ZnAu<sub>2</sub>Ni (P4mm, tetragonal); DFT-r2SCAN; lattice constant a 2.885 Å; c-axis length 7.041 Å; mass per unit volume 14.68 g/cm^3; mean nearest-neighbor separation 2.576 Å; minimum atomic pair distance r<sub>min</sub> 2.457 Å
HfCo4Ge6 (I-42m), Zn substituting for Ge (site 1 of 2), 1 in 18; DFT-r2SCAN; lattice constant a 6.146 Å; c-axis length 8.475 Å; doped-site bond distance d<sub>avg</sub>, averaged over the 4 nearest neighbours 2.420 Å; relative variation of the volume per atom -0.520 %
ordered MgPb<sub>2</sub>S<sub>1.5</sub>Se<sub>1.5</sub> (P1, triclinic), substitutional chlorine impurity at the sulfur site (Cl<sub>S</sub>) (site 2 of 3), 1 in 6; DFT-r2SCAN; lattice constant a 4.064 Å; b-axis lattice constant 6.981 Å; c-axis length 11.37 Å; doped-site bond distance d<sub>avg</sub>, averaged over the 6 nearest neighbours 3.112 Å; relative variation of the volume per atom 0.720 %
PdY<sub>5</sub>Te<sub>4</sub>, (110)-cut slab, about 13 Å thick (on the ordered crystal's own axes); DFT-PBEsol; lattice constant a 6.063 Å; b-axis lattice constant 13.44 Å; mean nearest-neighbor separation 2.866 Å; geometric thickness (center to center of the outermost atoms) 12.36 Å
ScZnKCl<sub>6</sub> (C2, monoclinic); DFT-HSE06; lattice constant a 6.474 Å; b-axis lattice constant 11.22 Å; c-axis length 6.988 Å; mass per unit volume 2.369 g/cm^3; mean nearest-neighbor separation 2.559 Å; average distance between Sc and its 6 nearest neighbours 2.497 Å
BiAuOSe (P2<sub>1</sub>, monoclinic); DFT-PBEsol; lattice constant a 5.625 Å; b-axis lattice constant 5.701 Å; c-axis length 10.38 Å
MoSTe (Pnma, orthorhombic), substitutional nitrogen impurity at the sulfur site (N<sub>S</sub>), 1 in 8; r2SCAN+D3(BJ); lattice constant a 13.94 Å; b-axis lattice constant 3.329 Å; c-axis length 5.683 Å; doped-site bond distance d<sub>avg</sub>, averaged over the 3 nearest neighbours 1.982 Å; relative variation of the volume per atom -0.855 %
Ga<sub>7</sub>N<sub>4</sub>P<sub>3</sub> (Cm, monoclinic); DFT-r2SCAN; lattice constant a 6.009 Å; b-axis lattice constant 3.470 Å; c-axis length 20.10 Å
Mo<sub>2</sub>WZrS<sub>8</sub> (P3m1, trigonal), substitutional iron impurity at the molybdenum site (Fe<sub>Mo</sub>) (site 2 of 2), 1 in 8; r2SCAN+rVV10; lattice constant a 3.268 Å; c-axis length 24.75 Å; doped-site bond distance d<sub>avg</sub>, averaged over the 6 nearest neighbours 2.385 Å; relative variation of the volume per atom 0.016 %
KGeTaS<sub>5</sub> (P-1, triclinic), substitutional molybdenum impurity at the tantalum site (Mo<sub>Ta</sub>), 1 in 6; DFT-r2SCAN; lattice constant a 6.985 Å; b-axis lattice constant 7.119 Å; c-axis length 9.009 Å; doped-site bond distance d<sub>avg</sub>, averaged over the 6 nearest neighbours 2.441 Å; relative variation of the volume per atom -0.096 %
Rh<sub>7</sub>Yb<sub>4</sub>Sb<sub>6</sub> (Im-3m, cubic), substitutional indium impurity at the antimony site (In<sub>Sb</sub>), 1 in 24; DFT-r2SCAN; lattice constant a 8.717 Å; doped-site bond distance d<sub>avg</sub>, averaged over the 5 nearest neighbours 2.761 Å; relative variation of the volume per atom -0.044 %
ordered Ge<sub>1.5</sub>Si<sub>1.5</sub>N<sub>4</sub> (P3, trigonal); DFT-r2SCAN; lattice constant a 7.974 Å; c-axis length 5.791 Å
Zr<sub>6</sub>C<sub>5</sub> (C2/m, monoclinic); DFT-r2SCAN; lattice constant a 5.787 Å; b-axis lattice constant 10.00 Å; c-axis length 5.785 Å
CdCuLaAs<sub>2</sub> (P3m1, trigonal), substitutional zinc impurity at the copper site (Zn<sub>Cu</sub>), 1 in 6; DFT-r2SCAN; lattice constant a 4.283 Å; c-axis length 7.354 Å; doped-site bond distance d<sub>avg</sub>, averaged over the 3 nearest neighbours 2.600 Å; relative variation of the volume per atom 0.464 %
Tl4SSe (P-1); DFT-PBEsol; lattice constant a 4.306 Å; mass per unit volume 8.554 g/cm^3; mean nearest-neighbor separation 2.918 Å; average distance between Se and its 6 nearest neighbours 2.998 Å
Ga<sub>3</sub>In<sub>3</sub>Se<sub>5</sub>Te (P3m1, trigonal), substitutional thallium impurity at the indium site (Tl<sub>In</sub>) (site 3 of 3), 1 in 9; r2SCAN+D3(BJ); lattice constant a 3.946 Å; c-axis length 24.92 Å; doped-site bond distance d<sub>avg</sub>, averaged over the 4 nearest neighbours 2.745 Å; relative variation of the volume per atom 0.204 %
Ga<sub>6</sub>PAs<sub>5</sub> (Pm, monoclinic), substitutional silicon impurity at the gallium site (Si<sub>Ga</sub>) (site 3 of 6), 1 in 12; DFT-r2SCAN; lattice constant a 6.912 Å; b-axis lattice constant 3.993 Å; c-axis length 9.725 Å; doped-site bond distance d<sub>avg</sub>, averaged over the 4 nearest neighbours 2.372 Å; relative variation of the volume per atom 0.266 %
ordered Ta<sub>1.5</sub>Nb<sub>0.5</sub>CN (P-6m2, hexagonal); DFT-r2SCAN; lattice constant a 2.993 Å; c-axis length 11.48 Å; mass per unit volume 12.82 g/cm^3; mean nearest-neighbor separation 2.220 Å; minimum atomic pair distance r<sub>min</sub> 2.206 Å
RbK2SnSb3 (Cm); DFT-PBEsol; lattice constant a 17.61 Å; b-axis lattice constant 4.322 Å; c-axis length 7.071 Å; mass per unit volume 4.021 g/cm^3; mean nearest-neighbor separation 3.180 Å; conventional unit cell angle β 96.33 deg
TiTl<sub>2</sub>Cl<sub>2</sub>Br<sub>4</sub> (C2/m, monoclinic); DFT-HSE06; lattice constant a 12.46 Å; b-axis lattice constant 7.456 Å; c-axis length 7.570 Å; mass per unit volume 5.028 g/cm^3; mean nearest-neighbor separation 2.638 Å; conventional unit cell angle β 127.3 deg
Y3Cu8Ga (Cm), Zn substituting for Cu (site 2 of 4), 1 in 24; DFT-r2SCAN; lattice constant a 8.885 Å; b-axis lattice constant 5.132 Å; c-axis length 8.891 Å; doped-site bond distance d<sub>avg</sub>, averaged over the 6 nearest neighbours 2.601 Å; relative variation of the volume per atom 0.581 %
Hf<sub>2</sub>MgC (R3m, rhombohedral), substitutional silicon impurity at the carbon site (Si<sub>C</sub>), 1 in 7; DFT-r2SCAN; lattice constant a 3.334 Å; c-axis length 23.54 Å; doped-site bond distance d<sub>avg</sub>, averaged over the 6 nearest neighbours 2.491 Å; relative variation of the volume per atom 3.550 %
GeSi<sub>13</sub> (R3, rhombohedral), substitutional tin impurity at the silicon site (Sn<sub>Si</sub>) (site 2 of 5), 1 in 39; DFT-r2SCAN; lattice constant a 10.26 Å; c-axis length 9.491 Å; doped-site bond distance d<sub>avg</sub>, averaged over the 4 nearest neighbours 2.546 Å; relative variation of the volume per atom 1.355 %
AgCuAsO4 (I-4), Pt substituting for Ag, 1 in 4; DFT-r2SCAN; lattice constant a 5.655 Å; c-axis length 5.787 Å; doped-site bond distance d<sub>avg</sub>, averaged over the 4 nearest neighbours 2.101 Å; relative variation of the volume per atom -2.237 %